Simulation summary

compound & symmetry & system & functional & remark & result \\
\hline
L21 TaCo$_2$Ga & - & - & hybrid DFT (HSE06) & - & N(E) within ~0.2 eV of E$_F$ 0.193 states/eV per atom; spin polarization near the Fermi level 29.64 %; largest atomic spin magnetic moment 1.353 μ_B \\
Ta2Cu & Fmmm & - & DFT (PBEsol) & - & N(E) within ~0.2 eV of E$_F$ 0.712 states/eV per atom; Fermi-surface average of v$_F$ 4.679 10⁵ m/s; shear modulus (VRH average) 62.20 GPa; Hill Young's modulus E$_H$ 168.6 GPa; Poisson's ratio (Voigt–Reuss–Hill average) 0.355; speed of sound (longitudinal, polycrystalline) 4.293 km s⁻¹ \\
Ag1 Au5 & Cmmm, no. 65 & under uniaxial strain of +1% in the [010] direction & DFT (r2SCAN) & - & N(E) within ~0.2 eV of E$_F$ 0.263 states/eV per atom; E$_{strained}$ − E$_{unstrained}$ 0.232 meV per atom; uniaxial stress (tension positive) 0.530 GPa \\
inverse Heusler Ti$_2$CoAl & - & - & DFT (PBEsol) & - & N(E) within ~0.2 eV of E$_F$ 1.019 states/eV per atom; Fermi-surface average of v$_F$ 1.448 10⁵ m/s; spin polarization near the Fermi level 98.90 %; largest atomic spin magnetic moment 1.173 μ_B \\
TiCoAl & I4mm & - & hybrid DFT (HSE06) & - & N(E) within ~0.2 eV of E$_F$ 0.552 states/eV per atom; Fermi-surface average of v$_F$ 3.151 10⁵ m/s; shear modulus (VRH average) 86.53 GPa; Hill Young's modulus E$_H$ 220.2 GPa; single-crystal elastic constant C11 303.2 GPa; single-crystal elastic constant C12 73.26 GPa \\
Ge2 Y3 & R$\bar{3}$m, no. 166 & - & DFT (LDA) & - & N(E) within ~0.2 eV of E$_F$ 1.281 states/eV per atom \\
Co2 Sn1 Zn1 & Fm$\bar{3}$m, no. 225 & (110) in-plane biaxial strain of +1.6% & rMGGAC & doubtful: the run may have ended in a false, metastable or unconverged electronic or spin state & N(E) within ~0.2 eV of E$_F$ 0.509 states/eV per atom; Fermi-surface average of v$_F$ 5.685 10⁵ m/s; spin polarization near the Fermi level -7.00 %; largest atomic spin magnetic moment 0.758 μ_B \\
Ga2 Pd3 & I4/mmm, no. 139 & - & DFT (r2SCAN) & - & N(E) within ~0.2 eV of E$_F$ 0.311 states/eV per atom \\
Ca1 Cu2 Pb2 Sc1 & P$\bar{3}$m1, no. 164 & (0001) in-plane biaxial strain of +1% & DFT (r2SCAN) & - & N(E) within ~0.2 eV of E$_F$ 0.435 states/eV per atom; mean in-plane normal stress in the tension-positive convention 0.937 GPa \\
Mo1 Ta3 & P4/nmm, no. 129 & - & hybrid DFT (HSE06) & - & N(E) within ~0.2 eV of E$_F$ 0.934 states/eV per atom \\
Al2 Y1 & I4/mmm, no. 139 & - & optB88-vdW & - & N(E) within ~0.2 eV of E$_F$ 0.711 states/eV per atom; Fermi-surface average of v$_F$ 5.206 10⁵ m/s \\
Cu2 La1 Mg1 & P6$_3$/mmc, no. 194 & - & HISS & - & N(E) within ~0.2 eV of E$_F$ 0.619 states/eV per atom \\
Fe3 V1 & Pm$\bar{3}$m, no. 221 & - & AM05+SOC & doubtful & N(E) within ~0.2 eV of E$_F$ 1.334 states/eV per atom; largest atomic spin magnetic moment 1.834 μ_B; magnitude of the largest atomic orbital magnetic moment 0.069 μ_B \\
Ag1 Cu2 Zn4 & I4/mmm, no. 139 & - & vdW-DF2 & - & N(E) within ~0.2 eV of E$_F$ 0.256 states/eV per atom \\
Ba1 Ga3 La2 & P4/mmm, no. 123 & - & r2SCAN+SOC & - & N(E) within ~0.2 eV of E$_F$ 0.644 states/eV per atom \\
C1 Ta1 Ti1 & P31m, no. 157 & - & GAM & - & N(E) within ~0.2 eV of E$_F$ 0.715 states/eV per atom \\
Ba2 Ga1 Mg3 & R$\bar{3}$m, no. 166 & - & HSEsol & - & N(E) within ~0.2 eV of E$_F$ 0.644 states/eV per atom \\
Ag2 Cu1 Mg1 & I4/mmm, no. 139 & (110) in-plane biaxial strain of +2.4% & hybrid DFT (HSE06) & - & N(E) within ~0.2 eV of E$_F$ 0.253 states/eV per atom; Fermi-surface average of v$_F$ 14.50 10⁵ m/s; mean in-plane normal stress in the tension-positive convention 3.230 GPa \\
Cd1 Pb1 Sn1 Te3 & Imm2, no. 44 & - & DFT (r2SCAN) & - & N(E) within ~0.2 eV of E$_F$ 0.104 states/eV per atom \\
Zr2VFe3 & R-3m & at 8 GPa & DFT (PBEsol) & - & N(E) within ~0.2 eV of E$_F$ 0.954 states/eV per atom; spin polarization near the Fermi level -23.13 %; largest atomic spin magnetic moment 0.742 μ_B \\
Ca2PtGaO6 & R-3 & at 16 GPa & rSCAN & - & N(E) within ~0.2 eV of E$_F$ 0.486 states/eV per atom \\
Ag2 Pd2 Zn1 & I4/mmm, no. 139 & - & optB88-vdW & - & N(E) within ~0.2 eV of E$_F$ 0.248 states/eV per atom \\
Ir3 Sc2 Zn1 & P$\bar{3}$m1, no. 164 & - & hybrid DFT (HSE06) & - & N(E) within ~0.2 eV of E$_F$ 0.279 states/eV per atom; shear modulus (VRH average) 86.74 GPa; Hill Young's modulus E$_H$ 226.0 GPa; single-crystal elastic constant C11 315.1 GPa; single-crystal elastic constant C12 131.8 GPa; single-crystal elastic constant C13 127.0 GPa \\
Co1 Ge2 Ir1 & Pmc2$_1$, no. 26 & in the RuIrGe$_2$ lattice & hybrid DFT (HSE06) & - & N(E) within ~0.2 eV of E$_F$ 0.242 states/eV per atom; spin polarization near the Fermi level 5.40 %; largest atomic spin magnetic moment 1.318 μ_B \\